First-principles data

We ran HSE06 hybrid DFT on Hg₂Mg₃Se₅ (space group I4̄m2) (biaxially strained by -0.75% in the (001) plane) and found that its calculated bandgap is 1.4 eV.
We ran HSE06 hybrid DFT on Sn₄PbSe₅ (space group C2/m) (biaxially strained by +2.4% in the (001) plane) and found that its calculated bandgap is 0.0 eV.